According to r²SCAN, a random diamond-cubic Si0.833Sn0.167 alloy has an average net atomic charge of Si from Bader analysis of -0.03 e and an average net atomic charge of Sn from Bader analysis of 0.16 e.
According to r²SCAN, an O atom (bonded to 3 Ga; 2.58 Å from the defect) at interstitial H (charge -1; as H on metal; nearest metals Ga at 1.6 Å, Ga at 2.5 Å, Ga at 2.6 Å, Ga at 2.8 Å and Ga at 3.7 Å) in amorphous Ga2O3 (remark: not checked against measurements; a learned potential made the glass; usually not the lowest form at this charge; includes a lasting rearrangement of the glass; without the cell's charged background, about 0.2 eV higher per unit of positive charge; with the core hole its sign may differ) has an O 1s binding energy shift without final-state effects, relative to the O average in the defect-free film of 0.10 eV and an initial-state O 1s core-level binding energy shift relative to the same atom in the defect-free structure of -0.17 eV.